r²SCAN predicts that the Ga_{Hf}–Ta_{Hf} pair in HZO [#7] (polar orthorhombic phase, Hf and Zr in alternate (001) planes, charge 0, atom: Ga with 6 O at 1.94 to 2.26 Å, part of the defect) has a Bader charge of Ga (ground state) of 1.98 e.
r²SCAN on r²SCAN+rVV10 geometries gives a surface Ga atom (bonded to 3 As, and to Cl and Zr of the adsorbate; 0.6 Å below the adsorbate-free surface's top heavy atom) beside intact adsorbed ZrCl4 on clean GaAs(110) (coverage 0.74 per nm²) a Bader charge of Ga (ground state) of 0.76 e and a Bader charge of Ga (with the core hole, counting its charge) of 0.71 e.
r²SCAN predicts that Ga on Zr's site next to Sr on Zr's site in monoclinic ZrO2 [P21/c] (charge -3, atom: Ga with 6 O at 1.87 to 2.24 Å, part of the defect) has a Bader charge of Ga (ground state) of 1.98 e.
r²SCAN on r²SCAN+rVV10 geometries predicts that a surface Ga atom (bonded to 3 O, and to O of the adsorbate; 0.2 Å below the adsorbate-free surface's top heavy atom; one of 2 alike) beside intact adsorbed Mo(CO)6 on bare β-Ga2O3(010) (coverage 0.73 per nm²) (remark: the surface is metastable, as it has a lower form) has a Bader charge of Ga (ground state) of 1.89 e, a Bader charge of Ga (with the core hole, counting its charge) of 2.28 e and a range of the initial-state Ga 2p3/2 shifts over the like atoms (highest less lowest) of 0.32 eV.